Simulation summary

HfNb3O8 (R-3m, #166) was studied in GGA-PBEsol, where its lattice constant a equals 3.584 Å and its lattice constant c equals 32.99 Å. Ru2O5 (C2/m, #12) was studied in r2SCAN+SOC, where its density of states within about 0.2 eV of the Fermi level equals 0.348 states/eV per atom. Within r2SCAN meta-GGA, a neutral Cu vacancy (14-fold site) in CoNi3Cu2Al6 (Amm2) (24-atom cell) is found to have a mean outward shift of the defect site's first shell of neighbours of -0.039 Å and a largest shift of a host atom of 0.086 Å. Within r2SCAN+rVV10, a cadmium-on-indium substitution (Cd_In) (site 2 of 3) in In3GaSe4 (R3m, #160) (substituted fraction x = 1/12) is found to have a calculated widest gap near the Fermi level of 0.405 eV and a calculated gap between filled and empty levels of 0.000 eV. Within r2SCAN+SOC, Ga substituting for Sn in K2NbSnO6 (Fm-3m) (1 in 4) is found to have a density of states within about 0.4 eV of the Fermi level of 0.577 states/eV per atom. Within r2SCAN meta-GGA, a neutral Sr vacancy in SrGeN2 (I-42d) (32-atom cell) is found to have a net spin moment of the cell of 2 μB and a largest spin moment on one atom of 0.120 μB. Within r2SCAN meta-GGA, an aluminum-on-gallium substitution (Al_Ga) in Mg2RhGa (P63/mmc, #194) (substituted fraction x = 1/8) is found to have a substitution energy of -0.09 eV. The (1 1 0) surface of Ti2FeIn (P4/mmm, #123) (d_slab = 4.1 Å) was studied in r2SCAN meta-GGA, where its mean distance to the nearest neighbour equals 2.515 Å, its distance between the film's outermost nuclei equals 2.287 Å and its shortest distance between two atoms equals 2.329 Å. A neutral As vacancy (next to 3 Al and 1 In) in InAl3As4 (I212121) (32-atom cell) was studied in r2SCAN meta-GGA, where its calculated widest gap near the Fermi level equals 0.412 eV and its calculated gap between filled and empty levels equals 0.000 eV. Within r2SCAN+SOC, a lanthanum-on-calcium substitution (La_Ca) (next to 8 Ag) in Ca3Ag2Ga (P4/mmm, #123) (3.7% La-doped) is found to have a density of states within about 0.4 eV of the Fermi level of 0.588 states/eV per atom. A germanium-on-nickel substitution (Ge_Ni) in rhombohedral LaNiO3 (substituted fraction x = 1/8) was studied in r2SCAN meta-GGA, where its lattice constant a equals 5.438 Å, its lattice constant c equals 13.13 Å, its mean distance from the doped site to its 6 nearest neighbours equals 1.896 Å and its change in volume per atom equals 0.764 %. A neutral ytterbium vacancy (V_Yb) in YbRu2P2 (I4/mmm, #139) (25 atoms/cell) was studied in rMS-RPBEl (remark: doubtful), where its density of states within about 0.4 eV of the Fermi level equals 0.381 states/eV per atom. Cd3Zn2SeTe4 (R3m) was studied in PET-MAD-S 1.6 (machine-learned potential), where its shear modulus (Hill average) equals 18.21 GPa, its Young's modulus (Hill average) equals 47.83 GPa, its elastic constant C11 equals 69.16 GPa, its elastic constant C12 equals 29.37 GPa, its elastic constant C13 equals 26.75 GPa and its elastic constant C33 equals 80.39 GPa. Within GGA-PBEsol, the (10-10) surface of O3-LiMoO2 (d_slab = 4.0 Å) is found to have a work function of 3.98 eV. Within LDA+U, a freestanding sheet of MgMn2O8 (P-3m1, #164) (2-layer stack) (remark: doubtful) is found to have a mean electron mass of 3.70 m_e. A neutral magnesium vacancy (V_Mg) (12-fold site) in Mg2Rh (Cmcm, #63) (magnesium-rich, 36 atoms/cell) was studied in HSE06 hybrid DFT (remark: doubtful: it includes the strain energy of another functional's geometry), where its defect formation energy equals 0.81 eV.